Calculated properties

LDA run on CSbO3 in R-3m finished: electron band mass = 0.36 m0
TASK run on SnPbGe2Si8 in P1 finished: hole effective mass mh* harmonically averaged over directions = 0.160 m0
r2SCAN run on Ta2IrAl3 in P63/mmc finished: phonon-limited basal-plane resistivity at room temperature = 62.82 μΩ cm, phonon-limited electrical resistivity ρc at room temperature = 29.11 μΩ cm, λ = 0.475, electronic mean free path ℓ at room temperature = 4.172 nm
PBEsol+SOC run on Na2LaScSeS3 in Pm, in the unit cell of Na2YScSeS3 finished: calculated minimum direct band gap = 1.518 eV